First-principles data

r2SCAN (VASP, on a learned potential's structure, cutoff ev: 450, mesh ang: 24) predicts that the Σ5(310) Ir GB co-doped with S (interstitial position 1) and N (open substitutional position) in a cell 2 times the base size has a segregation energy per defect of -1.56 eV. r2SCAN (our DFT code, unrelaxed, k points: 2, spin orbit: False) predicts that sample 10 of the Si/amorphous Ti₀.₅₀Si₀.₅₀ junction with Si replaced by Sb at site 1 of the film (neighbour shell of 1 Ti and 3 Si) has an E_seg relative to the bulk of -0.7 eV and a ΔΦBn of -0.209 eV. the mean of r2SCAN and BEEF-vdW gives oxygen on the (111) face of rhodium subjected to +1% strain an O adsorption energy at 1/4 ML coverage of -1.96 eV, an E_ads(O) from 1/4 to 1/2 ML of -1.61 eV and an energy of surface–subsurface layer interchange in the presence of chemisorbed O of 0.00 eV atom⁻¹. the mean of r2SCAN and BEEF-vdW gives oxygen on Y(0001) an O adsorption energy at 1/4 ML coverage of -6.35 eV, an E_ads(O) from 1/4 to 1/2 ML of -6.36 eV, an oxygen adsorption energy for the coverage step from 1/2 to 1 ML of -6.43 eV, a vertical vibrational frequency of oxygen at a coverage of 1/4 monolayer of 203 cm⁻¹ and an energy of surface–subsurface layer interchange in the presence of chemisorbed O of 0.00 eV atom⁻¹. r2SCAN (our DFT code, on a learned potential's structure, mesh ang: 32) gives a Σ9(221) grain boundary in Mo, second form, with its roomy atom taken out a segregation energy per defect of -3.17 eV and a grain boundary energy per unit area of 2.279 J m⁻². HSE06 + SOC predicts that As_Si at the a-Ti₀.₅₀(Si,Ge)0.50/Si₀.₅Ge₀.₅ contact (sample 7, plane 3, site 1, neighbours: 3 Ge, 1 Si) has an E_seg relative to the bulk of -0.68 eV and a ΔΦBn of -0.959 eV. a tunnelling model on HSE06 + SOC predicts that substitutional In on Si site 4 (1 Ti and 4 Si neighbors) in layer 2 of the a-Ti₀.₅₀Si₀.₅₀/Si interface (sample 19) has a log10(ρc [Ω·cm²]) of -9.05. r²SCAN gives a (21-30) grain boundary in Ru with O in hole 1 a segregation energy per defect of -2.18 eV, a grain boundary energy per unit area of 0.73 J m⁻² and a GB excess volume of 0.423 angstrom. HSE06 (VASP, on relaxed structures, arrangements: 3) gives O hopping along Si⁰-Si³⁺-O at a Si(111)/SiO2 interface, model E (entry 33: Si-Si 2.43 Å, Si-O-Si 131°) a formation energy (reference: atom in c-Si) of -2.00 eV. r²SCAN predicts that Rh Σ11(113) GB + P (interstitial, site 1) has a segregation energy per defect of -0.96 eV, a grain boundary energy per unit area of -0.78 J m⁻², a GB excess volume of 0.917 angstrom and an area-specific resistance (ASR) of 0.506 fΩ m². the mean of r2SCAN and BEEF-vdW predicts that oxygen adsorbed on a single atomic layer of rhodium on osmium (0001) subjected to +1.6% strain has an O adsorption energy at 1/4 ML coverage of -1.86 eV, an E_ads(O) from 1/4 to 1/2 ML of -1.38 eV, an oxygen adsorption energy for the coverage step from 1/2 to 1 ML of -1.02 eV, an adsorption-induced work-function shift ΔΦ at θ = 1/4 ML of 0.92 eV, a vertical vibrational frequency of oxygen at a coverage of 1/4 monolayer of 498 cm⁻¹ and an energy of surface–subsurface layer interchange in the presence of chemisorbed O of 0.13 eV atom⁻¹. PET-MAD (a learned potential, grain ang: 16, relaxed ang: 12) gives a (20-21) grain boundary in Ru with S for its tight atom a segregation energy per defect of -0.17 eV, a grain boundary energy per unit area of 0.71 J m⁻² and a GB excess volume of 0.580 angstrom. r²SCAN predicts that the Ru (10-11) grain boundary with C at interstitial site 1 has a segregation energy per defect of -0.66 eV, a grain boundary energy per unit area of -0.24 J m⁻², a GB excess volume of 0.464 angstrom and an area-specific resistance (ASR) of 0.668 fΩ m². a tunnelling model on r2SCAN (VASP, unrelaxed) gives substitutional In on Si site 2 (3 Co and 4 Si neighbors) in layer 1 of the a-Co₀.₅₀Si₀.₅₀/Si interface (sample 1) a log10(ρc [Ω·cm²]) of -9.17. HSE06 (VASP, on a learned potential's structure, mesh: 2) predicts that the B atom diffusing along Si(0)–Si(II)–O at the model B (001) Si–SiO₂ interface (entry 34, 2.34 Å Si–Si bond, 145° Si–O–Si angle) has a formation energy (reference: atom in c-Si) of 1.57 eV. ωB97M-V (PySCF, def2-TZVPD, basis: cc-pV(T+d)Z) predicts that the insertion Al(OH) + H₃C–SiH₃ → H₃C–Al(OH)–SiH₃ has a barrier to insertion of 184.29 kJ mol⁻¹. r2SCAN (our DFT code, on a learned potential's structure, lead ang: 30, mesh ang: 30, transmission mesh ang: 130) predicts that a Σ3(111) grain boundary in W with Cl at interstitial site 1 has an area-specific resistance (ASR) of 1.708 fΩ m². r2SCAN (VASP, relaxed, force limit: 0.015) predicts that an elementary S diffusion step along Si(2+)-O-Si(3+) at the boundary between (110)-oriented silicon and SiO₂ (model C, across site 30, bridge angle 148°) has an Em of 0.36 eV. r2SCAN (our DFT code, mesh ang: 32, transmission mesh ang: 130) gives the Σ17(223) GB of Co with N inserted in cavity 1 an area-specific resistance (ASR) of 0.919 fΩ m². kinetic Monte Carlo on the mean of r2SCAN and BEEF-vdW gives the O adlayer formed by exposing a monolayer of Rh on Pt(111) to 30 langmuir of O₂ at 200 K an oxygen coverage of 0.70 ML. ωB97M-V (Psi4) predicts that the insertion GaH + H₃Si–NH₂ → H₃Si–GaH–NH₂ has a barrier to insertion of 74.75 kJ mol⁻¹. r²SCAN gives sample 6 of the Si/amorphous Ti₀.₅₀Si₀.₅₀ junction with Si replaced by Ga at site 5 of the film (neighbour shell of 6 Ti and 2 Si) a ΔV (doped − undoped) of 0.879 Å³, a residual energy following removal of the dopant impurity of 0.00053 eV and a size of the volume change retained after the dopant is taken out of 0.14 Å³. r2SCAN (VASP, on a learned potential's structure, coarse mesh) gives a Σ3(112) grain boundary in Mo with O in hole 2 a segregation energy per defect of -1.75 eV and a grain boundary energy per unit area of -1.55 J m⁻². HSE06 (our DFT code, on a learned potential's structure, coarse mesh) gives a Σ = 17 (410) CSL boundary in copper whose large-volume site is occupied by a substitutional oxygen impurity a segregation energy per defect of -0.92 eV.